Simulation summary

Within r2SCAN+rVV10 with HSE06 band edges, Fd-3m Ge(110) on F-43m AgI(110) is found to have a band offset VBM(film) − VBM(substrate) of 1.17 eV and a band offset CBM(film) − CBM(substrate) of -0.436 eV.
Pnma SrCO3(001) on Pbcn MgNb2O6(100) was studied in r2SCAN+rVV10 with HSE06 band edges, where its band offset VBM(film) − VBM(substrate) equals -0.0325 eV and its band offset CBM(film) − CBM(substrate) equals 1.19 eV.
Within r2SCAN+rVV10 with HSE06 band edges, the β-PbF2(111)/tetragonal barium molybdate (101) heterointerface is found to have a band offset VBM(film) − VBM(substrate) of 0.265 eV and a band offset CBM(film) − CBM(substrate) of 0.169 eV.
Within r2SCAN+rVV10 with HSE06 band edges, I4/mmm Sr3Ti2O7(001) on P4mm BaTiO3(100) is found to have a band offset VBM(film) − VBM(substrate) of -0.244 eV and a band offset CBM(film) − CBM(substrate) of -0.0759 eV.
the cubic strontium titanate (100)/tetragonal Si3Ge(110) [diamond structure (100)] heterointerface, fit 2 was studied in r2SCAN+rVV10 with HSE06 band edges, where its band offset VBM(film) − VBM(substrate) equals -2.74 eV and its band offset CBM(film) − CBM(substrate) equals -0.234 eV.
the rhombohedral lanthanum aluminate (11-20)/zinc-blende zinc telluride (110) heterointerface was studied in r2SCAN+rVV10 with HSE06 band edges, where its band offset VBM(film) − VBM(substrate) equals -3.03 eV and its band offset CBM(film) − CBM(substrate) equals 0.176 eV.
I-42d SiO2(100) on R-3c IrF3(10-14), fit 3 was studied in r2SCAN+rVV10 with HSE06 band edges, where its band offset VBM(film) − VBM(substrate) equals -3.65 eV and its band offset CBM(film) − CBM(substrate) equals 0.944 eV.
the chalcopyrite magnesium germanium arsenide (001)/monoclinic gallium oxide (100) heterointerface was studied in r2SCAN+rVV10 with HSE06 band edges, where its band offset VBM(film) − VBM(substrate) equals 2.96 eV and its band offset CBM(film) − CBM(substrate) equals 0.310 eV.